Simulation summary

- InGa5BAs7 [R3m, #160]: GGA-PBEsol formation energy -0.14 eV atom⁻¹
- Ta2WVS8 [Pmm2]: SevenNet-l3i5 (machine-learned potential) (remark: doubtful: it includes the strain energy of another functional's geometry) formation energy -0.93 eV atom⁻¹
- Au4InSn2 [Pbam]: GGA-PBEsol formation energy -0.11 eV atom⁻¹
- Al4InGaSe6 [Cm, #8]: r²SCAN+D3(BJ) formation energy -0.77 eV atom⁻¹
- Cu5NiSn2 [Pmm2, #25]: GGA-PBEsol formation energy -0.06 eV atom⁻¹
- LaRh3In4 [Im-3m, #229]: HSE (remark: doubtful: it includes the strain energy of another functional's geometry) formation energy -0.07 eV atom⁻¹
- SiSbSe3 [R-3, #148]: SevenNet-0+D3(BJ) (machine-learned potential) formation energy -0.38 eV atom⁻¹
- K2Cd2F2BrCl3 [Pm, #6]: GGA-PBEsol formation energy -1.79 eV atom⁻¹
- Fe3As [Pm-3m, #221]: MS-B86bl (remark: doubtful: it includes the strain energy of another functional's geometry) formation energy -0.08 eV atom⁻¹
- BaCa3Pd [I4mm, #107]: PET-OMat-S (machine-learned potential) formation energy -0.30 eV atom⁻¹
- SrGa2B2O7 [R32, #155]: r²SCAN formation energy -2.53 eV atom⁻¹
- CoGeTe [Pbca]: r²SCAN+rVV10 formation energy -0.16 eV atom⁻¹
- CaCu2Zn2 [I4/mmm]: SevenNet-0 (machine-learned potential) formation energy -0.18 eV atom⁻¹
- TiV3S8 [Immm]: MS-PBEl (remark: doubtful: it includes the strain energy of another functional's geometry) formation energy -0.75 eV atom⁻¹
- Ti5Ni3 [Im-3m]: MACE-MPA-0 (machine-learned potential) formation energy -0.25 eV atom⁻¹
- Ti3InAl4N8 [P3m1, #156]: PET-OMat-S (machine-learned potential) formation energy -1.09 eV atom⁻¹
- Cr2C [I4/mcm, #140]: r²SCAN formation energy 0.22 eV atom⁻¹
- NbTa8 [I4/mmm, #139]: SevenNet-l3i5 (machine-learned potential) formation energy 0.00 eV atom⁻¹
- Ti4P5 [I4/m, #87]: TPSS formation energy -0.95 eV atom⁻¹
- SnPt2STe2Se3 [Cm, #8]: rVV10 (remark: doubtful: it relaxed to a cell whose proportions differ from the given one's by over 8%) formation energy -0.32 eV atom⁻¹
- Ti6CSb2 [Fm-3m]: BEEF-vdW (remark: doubtful: it includes the strain energy of another functional's geometry) formation energy -0.47 eV atom⁻¹
- Cs4Ca2Cl4I3Br [Amm2, #38]: revTPSS (remark: doubtful: it includes the strain energy of another functional's geometry) formation energy -2.09 eV atom⁻¹
- InGa5Se2S4 [Cm, #8], 2D form, 1-layer: LAK (remark: doubtful: it includes the strain energy of another functional's geometry) formation energy -0.75 eV atom⁻¹
- CoPd4Ni3 [P3m1, #156]: GGA-PBEsol formation energy 0.09 eV atom⁻¹
- Zr3IrNi2Zn3 [P-62m]: LDA (remark: doubtful: it includes the strain energy of another functional's geometry) formation energy -0.46 eV atom⁻¹
- YSc5Ga2O2 [Amm2, #38]: r²SCAN formation energy -1.63 eV atom⁻¹
- BaPdGa [P213]: HSE (remark: doubtful: it includes the strain energy of another functional's geometry) formation energy -0.74 eV atom⁻¹
- Ti2Sn [Cmcm, #63]: BEEF-vdW (remark: doubtful: it includes the strain energy of another functional's geometry) formation energy -0.28 eV atom⁻¹
- Hg4Zn5CdS6Te4 [Cm, #8]: r²SCAN formation energy -0.49 eV atom⁻¹
- La2Pd2Au3 [C2/m, #12]: SOGGA formation energy -0.73 eV atom⁻¹
- K2IrO4 [C2/m]: r²SCAN+D3(BJ) (remark: doubtful: it includes the strain energy of another functional's geometry) formation energy -1.31 eV atom⁻¹
- HfTa2C2 [Immm]: PET-OMAD-S (machine-learned potential) formation energy -0.77 eV atom⁻¹